PBEsol run on AuPbBi in F-43m finished: Allen–Dynes log-average phonon frequency (SOC included) = 5.3 meV, clean-limit London penetration depth with spin-orbit coupling = 56 nm, ξ_clean (incl. spin-orbit coupling) = 548 nm, superconducting gap anisotropy on the Fermi surface including spin-orbit coupling = 16 %, λ⟨ω²⟩ with SOC = 31 meV²